{"compound": "Ni2Fe3Cr(PO4)6", "space_group": "R3", "method": "r²SCAN+U", "effective density of valence states at 300 K [per cm³]": 1.7e+20, "distance to the next valence band of its spin [eV]": 0.01, "distance to the valence top of the other spin [eV]": 0.07}
{"compound": "GaAuCu", "space_group": "Ama2", "method": "DFT (r2SCAN)", "electrons per atom (filled shells, Ga 4p)": 2.5, "band centre from the Fermi level (filled shells, Ga 4p) [eV]": -4.36}
{"compound": "Mg₂₃Y₆Se", "space_group": "Fm3̄m", "method": "DFT (r2SCAN)", "bulk modulus [GPa]": 45}
{"compound": "Sc2NiIr", "space_group": "Fm-3m", "method": "DFT (r2SCAN)", "states at the Fermi level per eV per atom of its element (Sc 3d)": 0.38, "states at the Fermi level per eV per atom of its element (Ni 3d)": 0.59, "states at the Fermi level per eV per atom of its element (Ir 5d)": 0.24}
{"compound": "Ce₂SbO₂", "space_group": "I4/mmm", "method": "DFT (r2SCAN)", "electrons per atom (filled shells, Ce 5d)": 1.5, "band centre from the Fermi level (filled shells, Ce 5d) [eV]": -4.17, "electrons per atom (filled shells, Ce 4f)": 1.1, "band centre from the Fermi level (filled shells, Ce 4f) [eV]": -0.81, "electrons per atom (filled shells, Sb 5s)": 1.6, "band centre from the Fermi level (filled shells, Sb 5s) [eV]": -8.67}
{"compound": "ordered PbSe₀.₂S₀.₈", "space_group": "C2/m", "method": "r²SCAN+rVV10", "energy above hull [meV/atom]": 3, "cohesive energy [eV/atom]": 3.72, "density [g/cm³]": 7.72, "formation energy with spin-orbit coupling [eV/atom]": -0.551}
{"compound": "Tl2ZnSiSe4", "space_group": "I-42m", "method": "hybrid DFT (HSE06)", "computed band gap [eV]": 0.97}
{"compound": "KLiNp2Cl8", "space_group": "P-1", "method": "r²SCAN+U", "nearest neighbours (Li–Cl) [Å]": 2.56, "nearest neighbours (Np–Cl) [Å]": 2.71, "nearest neighbours (K–Cl) [Å]": 3.04}